DFT results

| compound | symmetry | theory | result |
|---|---|---|---|
| Mg₆RhAu₂ intermetallic | P3̄m1, trigonal | r²SCAN | mean Bader basin volume (Mg) 7.0 Å³; mean Bader basin volume (Rh) 29.8 Å³; mean Bader basin volume (Au) 44.4 Å³ |
| Li4Ni3SnO8 | C2/m | r2SCAN+U | mean Bader basin volume (Li) 3.0 Å³; mean Bader basin volume (Ni) 8.0 Å³; mean Bader basin volume (Sn) 9.3 Å³; mean Bader basin volume (O) 12.5 Å³ |
| barium manganese selenide (BaMnSe₃) | P6₃/mmc, hexagonal | r2SCAN+rVV10 | mean Bader basin volume (Ba) 27.1 Å³; mean Bader basin volume (Mn) 10.0 Å³; mean Bader basin volume (Se) 29.3 Å³ |
| HP3-S₂Si | - | r²SCAN | mean Bader basin volume (Si) 5.9 Å³; mean Bader basin volume (S) 30.6 Å³ |
| PdAsS | Pca21 | r²SCAN | mean Bader basin volume (Pd) 16.5 Å³; mean Bader basin volume (As) 17.8 Å³; mean Bader basin volume (S) 19.5 Å³ |
| Hf₂Ni₇ intermetallic | C2/m, monoclinic | r²SCAN | mean Bader basin volume (Hf) 12.8 Å³; mean Bader basin volume (Ni) 12.3 Å³ |
| Ca2Pd2Sn | Fdd2 | r²SCAN | mean Bader basin volume (Ca) 14.9 Å³; mean Bader basin volume (Pd) 27.6 Å³; mean Bader basin volume (Sn) 31.0 Å³ |
| actinium molybdenum nitride (Ac₃MoN₅) | I4/mcm, tetragonal | r²SCAN | mean Bader basin volume (Ac) 21.9 Å³; mean Bader basin volume (Mo) 11.3 Å³; mean Bader basin volume (N) 15.6 Å³ |
| ThCr2Si2-type As₂BaNi₂ | - | r²SCAN | mean Bader basin volume (Ba) 26.1 Å³; mean Bader basin volume (Ni) 13.6 Å³; mean Bader basin volume (As) 23.6 Å³ |
| potassium yttrium hafnium selenide (K₂Y₂HfSe₆) | C2/m, monoclinic | r2SCAN+rVV10 | mean Bader basin volume (K) 22.0 Å³; mean Bader basin volume (Y) 15.0 Å³; mean Bader basin volume (Hf) 13.4 Å³; mean Bader basin volume (Se) 38.4 Å³ |
| hafnium zirconium silver nitride (Hf₂ZrAgN) | P4/mmm, tetragonal | r²SCAN | mean Bader basin volume (Hf) 16.2 Å³; mean Bader basin volume (Zr) 15.4 Å³; mean Bader basin volume (Ag) 26.9 Å³; mean Bader basin volume (N) 12.0 Å³ |
| K2La4Cu4S9 | C2/m | r²SCAN | mean Bader basin volume (K) 20.9 Å³; mean Bader basin volume (La) 21.0 Å³; mean Bader basin volume (Cu) 15.7 Å³; mean Bader basin volume (S) 29.7 Å³ |
| BiO₄Sb | P2₁/c, monoclinic | r²SCAN | mean Bader basin volume (Bi) 17.7 Å³; mean Bader basin volume (Sb) 9.3 Å³; mean Bader basin volume (O) 13.9 Å³ |
| Ag3Ga8 | Pm-3m | r²SCAN | mean Bader basin volume (Ag) 20.9 Å³; mean Bader basin volume (Ga) 18.5 Å³ |
| scandium nickel silicide (Sc₄Ni₃Si) | Pmm2, orthorhombic | r²SCAN | mean Bader basin volume (Sc) 11.6 Å³; mean Bader basin volume (Ni) 21.6 Å³; mean Bader basin volume (Si) 23.8 Å³ |
| C₁₀H₆Br₂Cl₄CuN₂ | C2/c, monoclinic | r2SCAN+rVV10 | mean Bader basin volume (Cu) 12.2 Å³; mean Bader basin volume (C) 10.0 Å³; mean Bader basin volume (N) 12.2 Å³; mean Bader basin volume (H) 5.9 Å³; mean Bader basin volume (Br) 35.3 Å³; mean Bader basin volume (Cl) 30.7 Å³ |